First-principles data

At the harmonic transition-state theory on r2SCAN+rVV10//rev-vdW-DF2 level, the reaction BH2* → BH* + H* on Cu(111) (remark: the same calculation in rev-vdW-DF2 missed its lab check on barriers) shows a log10(k_1/s⁻¹), forward step, T = 200 °C of 8.2, a log10(k_1/s⁻¹), forward step, T = 300 °C of 9.1, a log10(k_1/s⁻¹), forward step, T = 400 °C of 9.7 and a log10(k_rev/s⁻¹) at 300 °C, per site at unit coverages of 10.9.
At the r2SCAN molecular dynamics level, one impact of a neutral 5 eV H atom on fluorinated monoclinic HfO2(-111), with 18.3 F per nm² (incident along the normal, aimed at a point 0.1 Å from the highest Hf atom, on a line that passes 0.54 Å from F 1.8 Å above the top and 0.10 Å from Hf at the top, slab at 0 K) (remark: the total energy wasn't well conserved; one trajectory, not a mean) shows an end-of-run kinetic energy of the non-escaping atoms at t = 103 fs of 0.33 eV, an increase in potential energy at the end of the 103 fs run of 0.43 eV and an energy extracted by the damping forces emulating the rest of the solid over the whole 103 fs run of 0.02 eV.
At the PBE0-D3(BJ) level, gaseous Sn(acnac)2 (acnac: 4-methylamino-3-penten-2-onato) shows a central-atom-to-ligand Sn-N distance of 2.227 Å, a central-atom-to-ligand Sn-O distance of 2.263 Å, an IAO charge on the central Sn of 0.83 e and a QTAIM atomic charge q(Sn) at the central atom of 1.35 e.
At the DD-PBE0 level, the F_O defect in a-In-Zn-O (In/Zn = 1/3) (at an O site with original Zn–O bonds of 1.92 and 2.15 Å and In–O bonds of 2.17 and 2.43 Å) (remark: a learned potential made the glass; not checked against measurements; one site in one model) shows a reaction energy for filling the oxygen vacancy with ½F₂ (charge state 0 → +1, Fermi level at the CBM, negative if favorable) of -4.20 eV and a reaction energy for filling the oxygen vacancy with ½F₂ (charge state +2 → +1, Fermi level at the CBM, negative if favorable) of -4.68 eV.
According to r²SCAN, a Ga atom (bonded to 4 O; 3.97 Å from the defect) at interstitial H (charge -1; as a hydroxyl; nearest metals Ga at 2.4 Å, Ga at 2.5 Å, In at 2.6 Å, Ga at 2.7 Å and In at 2.9 Å) in amorphous phase of In-Ga-Zn-O with 1:4:1 cation stoichiometry (remark: such values missed their lab check; a learned potential made the glass; metals trap two of the electrons, and in HSE06 such forms are almost never as stable as charge +1; includes a lasting rearrangement of the glass) has a ⁷¹Ga quadrupolar coupling constant C_Q of 16.3 MHz and an EFG asymmetry parameter η of 0.73.
According to r2SCAN+rVV10, an unsupported (110) nanosheet comprising 8 cationic layers of m-ZrO₂ (P21/c) (2 × (O → 2 F) per face per cell, cell area 39 Å²) (remark: not checked against measurements) has a ⟨d_bond⟩ in cation layer 1 from the surface (both faces averaged) of 2.059 Å, a ⟨d_bond⟩ in cation layer 2 from the surface (both faces averaged) of 2.134 Å, a ⟨d_bond⟩ in cation layer 3 from the surface (both faces averaged) of 2.146 Å and a ⟨d_bond⟩ in cation layer 4 from the surface (both faces averaged) of 2.145 Å.
At the r²SCAN level, a zirconium dopant on an aluminum site in zinc-blende AlP (#216) (net charge +1 e) shows a diagonal element of the isotropic on-site force-constant matrix of Zr of 14.2 eV/Å².
At the r²SCAN level, the antipolar Pbca phase of HfO₂ with 3.12% of the cations replaced by Al, another 3.12% by Gd and 1.56% of the O atoms removed for charge compensation (cell and ions relaxed to zero stress, single Hf₃₀AlGdO₆₃ SQS cell) (remark: not checked against measurements) shows a shortest pseudocubic lattice parameter of 5.015 Å, a pseudocubic lattice parameter b_pc, with a_pc ≤ b_pc ≤ c_pc of 5.075 Å and a largest pseudocubic lattice parameter of 5.226 Å.
At the rev-vdW-DF2 level, Mo(N(CH3)2)3(NH3) adsorbed on Mo/N-terminated β-Mo2N(001) shows a net atoms-in-molecules (AIM) charge of the adsorbate of -0.52 e, a work function change upon adsorption at one adsorbate per 1.62 nm² of -1.33 eV and an upper end of the adsorbate's harmonic vibrational spectrum of 3444 cm⁻¹.
According to ωB97X-D3(BJ), the gas-phase reaction RuCp2 + Si(OH)3(Si(OH)3) → Ru(Si(OH)3)Cp + Si(OH)3(cyclo[CHCHCHCHCH]) (second reactant: a molecular model of an oxygen vacancy, which is an Si-Si bond; surface modeled: silica) (remark: the new group bends back onto the metal, which a surface may not allow) has a 298 K reaction entropy at 1 bar of 39.6 J/(mol K) and a zero-point vibrational energy contribution to the heat of reaction of -3.7 kJ mol⁻¹.
According to HSE06 on r2SCAN geometries, an In atom (bonded to 5 O; to 6 O without the defect; 2.46 Å from the defect) at interstitial H (charge +1; as a hydroxyl; nearest metals Zn at 2.4 Å, In at 2.5 Å, Zn at 2.8 Å, Zn at 2.9 Å and Ga at 3.2 Å) in InGaZnO₄ in a low-density amorphous state at 4.75 g/cm³ (remark: such values missed their lab check, which had only other elements; a learned potential made the glass; includes a lasting rearrangement of the glass) has a quadrupole coupling constant C_Q of ¹¹⁵In of 164 MHz.
At the r2SCAN+rVV10//rev-vdW-DF2 level, the reaction Mo(N(CH3)2)4* + H* → Mo(N(CH3)2)3* + HN(CH3)2* on Mo(111) (remark: this method puts whole depositions too far uphill) shows a ΔE_rxn (species adsorbed separately) of -2.51 eV.
According to HSE06 (partly with r2SCAN force constants) + T-matrix, a cobalt dopant on an aluminum site in α-Al₂O₃ (#167) (charge state -1, 3 unpaired electrons) (remark: not checked against measurements; the defect's scattering is probably a little low; a weak resonance can come from the cell's size; leaves out scattering by the defect's spin or reorientation) has a frequency of resonant phonon scattering of 5.3 THz.
According to ωB97M-V//ωB97X-D3(BJ), gaseous GeH3F (name: fluorogermane) (remark: not checked against measurements; the ion is at best metastable) has an EA_ad of -0.41 eV and an anion vertical detachment energy of 1.44 eV.
At the r2SCAN+rVV10 level, a surface Ru atom (bonded to H and 9 Ru; level with the adsorbate-free surface's top heavy atom; one of 2 alike) beside the adsorbed product of the step Cu(acac)2 → Cu(acac)* + acac* on bare Ru(0001) (coverage 0.99 per nm²) (remark: the product may have lower forms) shows a ruthenium–hydrogen bond length of 2.02 Å, a min. Ru-Ru bond distance of 2.56 Å and a largest bonded Ru–Ru distance of 2.76 Å.
According to scalar-relativistic r2SCAN, a two-atom system of uncharged N and Ge in free space (for the lowest state found, signed by the polarity of the germanium end) has a μ at 0.9 Å separation of 0.09 D, a μ at 1 Å separation of 0.82 D, a μ at 1.1 Å separation of 1.29 D, a μ at 1.2 Å separation of 1.66 D, a μ at 1.3 Å separation of 1.96 D and a μ at 1.4 Å separation of 2.24 D.
According to LAK on r2SCAN geometries, 4H-SiC (P63mc) with In on 2.08% of the Si sites (1.0×10²¹ cm⁻³) (periodic array of neutral dopants, site beside 4 C (hexagonal), at the undoped r2SCAN lattice, site symmetry 3m, no spin-orbit coupling) (remark: the same calculation in HSE06 missed its lab check; another form is close in energy, and other methods may prefer it) has a computed doping-induced band gap change between the host-like band edges of -0.065 eV.
At the r2SCAN+rVV10 level, orthorhombic Pca2_1 Hf₀.₅Zr₀.₅O₂ with Al and Ce on 12.5% and 6.25% of the cation sites and compensating V_O on 3.12% of the O sites (cell and ions relaxed to zero stress, single Hf₁₃Zr₁₃Al₄Ce₂O₆₂ SQS cell) (remark: not checked against measurements) shows an ε_∞ (mean) of 4.83.
According to DD-r2SCAN, a zinc dopant on an aluminum site in wurtzite AlN (#186) (most stable geometry for each charge state) (remark: not checked against measurements) has a lowest eigenvalue of the elastic dipole tensor in charge state 0 (positive for lattice expansion) of 3.0 eV, an intermediate eigenvalue of the elastic dipole tensor in charge state 0 (positive for lattice expansion) of 7.6 eV and a largest eigenvalue of the defect force-dipole tensor at charge 0 (positive when the defect expands the lattice) of 7.6 eV.
At the r²SCAN level, an O atom (bonded to 3 Ga; 2.84 Å from the defect) at interstitial H (charge +1; as a hydroxyl; nearest metals Ga at 2.4 Å, Ga at 2.5 Å, Ga at 3.0 Å, Ga at 3.3 Å and Ga at 3.4 Å) in Ga₂O₃ in the amorphous phase (remark: such values missed their lab check; a learned potential made the glass) shows a ¹⁷O quadrupolar coupling constant C_Q of 6.03 MHz and an EFG asymmetry parameter η of 0.40.
According to r²SCAN, an O atom (neighbours Ga at 1.81 Å (which has 3 O), Ga at 1.86 Å (4 O), Zn at 2.18 Å (5 O); 3.13 Å from the defect) at an O vacancy holding one H (charge 0; as H on metal; the missing O was bonded to 2 Ga and 1 Zn; nearest metals Zn at 1.6 Å, Ga at 1.8 Å, Zn at 3.0 Å, Ga at 3.0 Å and Zn at 3.4 Å) in amorphous Ga-Zn oxide (Ga:Zn = 1:2) (remark: not checked against measurements; a learned potential made the glass; this form is never the stable one in HSE06) has a ¹⁷O isotropic hyperfine coupling constant of -20.4 MHz, a ¹⁷O hyperfine tensor eigenvalue closest to zero of -6.7 MHz, an intermediate-magnitude principal value of the ¹⁷O hyperfine tensor of -7.0 MHz and a largest-magnitude ¹⁷O A-tensor principal component of -47.6 MHz.
At the r2SCAN with semicore states level, an In atom (bonded to 6 O at 2.12 to 2.40 Å) in In₂O₃ in the amorphous phase (pristine structure from quench run 4) (remark: such values missed their lab check, which had only other elements; a learned potential made the glass) shows a quadrupole coupling constant C_Q of ¹¹⁵In of 292 MHz.
At the r²SCAN level, F on N's site next to Li on Ga's site in wurtzite GaN (P63mc) (in its lowest form at each charge) (remark: not checked against measurements) shows a lowest eigenvalue of the elastic dipole tensor in charge state 0 (positive for lattice expansion) of 4.0 eV, an intermediate eigenvalue of the elastic dipole tensor in charge state 0 (positive for lattice expansion) of 4.8 eV and a largest eigenvalue of the defect force-dipole tensor at charge 0 (positive when the defect expands the lattice) of 5.1 eV.
At the r2SCAN+rVV10 level, a Cl atom (bonded to Mo) of intact adsorbed MoO2Cl2 on clean Ge(100)-p(2×2) with buckled dimers (adsorbed at an areal density of 0.78/nm²) shows a chlorine–molybdenum bond length of 2.29 Å and a height h above the top non-H atom of the adsorbate-free slab of 3.7 Å.
According to optB88-vdW//rev-vdW-DF2, the dissociation of adsorbed Al(CH₃)Br into adsorbed AlBr and CH₃ on the Al-terminated Al₃Ta(110) surface (remark: this method puts whole depositions too far uphill; the surface itself rearranges) has a ΔE_rxn (species adsorbed separately) of 0.61 eV.
At the r2SCAN + harmonic transition-state theory level, a vacant O site near the interface of orthorhombic-phase Hf₀.₅Zr₀.₅O₂(100) on amorphous SiO₂ (1.8 Å into the orthorhombic Hf0.5Zr0.5O2 from interface 2, total charge +1, reaction: H in the O vacancy → the vacancy + H on a nearby anion) (remark: one path at one site in one model; an end point may not be fully relaxed; the path dips below its start; only H's modes are counted; no tunnelling; not checked against measurements) shows a ratio of forward rate constants for H and D, k_f(H)/k_f(D), at 125 °C of 1.7 and a ratio of forward rate constants for H and D, k_f(H)/k_f(D), at 400 °C of 1.5.
According to rev-vdW-DF2, Br in place of one Si atom 3.3 Å below the Ni/Si-terminated NiSi(010) surface (axes b < a < c) has a height of the bromine atom over the uppermost atoms of the pristine surface of -3.22 Å, a Br off-centering distance of 0.16 Å, a nearest-neighbor Br–Ni distance of 2.34 Å, a net charge on bromine (Bader partitioning) of -0.30 e and a maximal displacement magnitude among host atoms of 0.29 Å.
At the DD-r2SCAN level, the complex formed by a beryllium vacancy and an interstitial hydrogen atom in wurtzite BeO (#186) (most stable geometry for each charge state) (remark: not checked against measurements) shows a relaxation volume of the defect with charge -1, electron chemical potential at the VBM of 2.8 Å3, a relaxation volume for q = -1, E_F at the CBM of -5.3 Å3, a dE_f/dε_∥ ((001) biaxial strain, tension positive, charge state -1, E_F = E_VBM) of -115 meV/%, a rate of change of the formation energy with uniaxial-stress tensile strain along [100], q = -1, Fermi energy at the valence band edge, lowest value over orientations of -59 meV/% and a formation energy change per unit tensile strain under [100] uniaxial stress, highest value over orientations, q = -1, E_F at the valence band maximum of -35 meV/%.
At the r2SCAN+rVV10 level, one H2 molecule in ordinary-density a-SiO₂ constructed with a bond-switching algorithm (static geometry at the minimum-energy site of one simulation cell, centre 2.83 Å from the closest atom of the guest-free glass, closest contact H···O = 2.53 Å) (remark: the glass is a bond-switching model) shows a highest harmonic frequency of the guest (host atoms fixed) of 4360 cm⁻¹, a 2nd highest harmonic normal-mode frequency of the gas species with the glass network fixed of 330 cm⁻¹, a harmonic wavenumber ν̃ of the 3rd highest guest mode in a rigid glass matrix of 270 cm⁻¹, a harmonic vibrational frequency of the guest's 4th highest mode with the glass atoms frozen of 240 cm⁻¹ and a harmonic vibrational frequency of the guest's 5th highest mode with the glass atoms frozen of 130 cm⁻¹.
According to ωB97M-V//ωB97X-D3(BJ), gaseous Zr(OMe)2 (name: dimethoxozirconium) (remark: a ground state's spin is unsure; spin-contaminated) has a weight of Zr-centered 5s orbitals in the vertical-ionization hole orbital of 55 %, a weight of Zr-centered 4d orbitals in the vertical-ionization hole orbital of 39 %, a share of the vertical-ionization hole orbital not accounted for by the isolated atoms' occupied shells of 5 % and a r.m.s. radius of the orbital that loses an electron on vertical ionisation of 1.8 Å.
According to r2SCAN+rVV10, one Mn atom on free-standing monolayer 1T-HfSe2 with two Se vacancies, one in each face and as close as they can be (remark: this method missed its lab check; the empty opening is metastable) has a binding energy at the global-minimum site with respect to the free atom, positive if bound of 2.86 eV, a most favorable site energy measured from bulk manganese of 0.59 eV and an energy of the lowest-energy site referenced to the adatom on the pristine sheet of -0.79 eV.
At the r²SCAN level, vacancy-mediated migration of tin in RuAl (#221) (on the Ru sublattice, in a pair with one Ru vacancy) (remark: not checked against measurements; an upper bound; activation energies built on it missed their lab check) shows a migration barrier in all three dimensions of 2.44 eV and a maximum saddle-point energy of the dopant-moving jumps, with the lowest dopant–vacancy pair as zero of 2.32 eV.